crystal; symmetry; theory; result
niobium monoselenide; Cmcm; WC; mean density of states in a window of roughly ±0.4 eV centred on E_F 0.718 states/eV per atom
Ti3B2O; C2/c; GGA-PBEsol; "mean density of states in a window of roughly ±0.4 eV centred on E_F 0.280 states/eV per atom; G_Hill 130.7 GPa; E_Hill 324.5 GPa; highest zone-center phonon frequency of the computed cell 654.7 cm-1; energy per atom referenced to the C2/m atomic arrangement -18.09 meV atom⁻¹; Poisson's ratio (Hill) 0.242"